Simulation summary

r2SCAN+rVV10 run on a 6-atom Au cluster on Ir(111), lowest heaped or upright form finished: shortest Au-Au distance within the cluster = 2.65 Å, shortest distance to a surface Ir atom = 2.66 Å, net Bader charge on the cluster = -0.41 e, net Hirshfeld spin moment on the cluster = 0.0 μB, adhesion energy against the free cluster frozen in this shape (positive if bound) = 10.58 eV
DFT (PBEsol) run on a 5-atom Au cluster on Ti(0001), lowest flat-lying form (remark: the program warned about an electronic state; the slab's magnetism may be an artefact) finished: shortest Au-Au distance within the cluster = 2.90 Å, shortest distance to a surface Ti atom = 2.57 Å, net Hirshfeld spin moment on the cluster = 0.0 μB, adhesion energy against the free cluster frozen in this shape (positive if bound) = 17.64 eV
r2SCAN+rVV10 run on Au_3/ZnO(10-10) (wurtzite, bare surface), lowest in energy among the heaped or upright isomers finished: shortest Au-Au distance within the cluster = 2.54 Å, shortest distance to a surface O atom = 2.08 Å, net Bader charge on the cluster = -0.03 e, net Hirshfeld spin moment on the cluster = 0.6 μB, adhesion energy against the free cluster frozen in this shape (positive if bound) = 3.33 eV
r2SCAN+rVV10 run on Au_5 on clean TiC(100), most stable flat-lying geometry finished: shortest Au-Au distance within the cluster = 2.72 Å, shortest distance to a surface C atom = 2.18 Å, net Bader charge on the cluster = -0.74 e, net Hirshfeld spin moment on the cluster = 0.0 μB, adhesion energy against the free cluster frozen in this shape (positive if bound) = 6.93 eV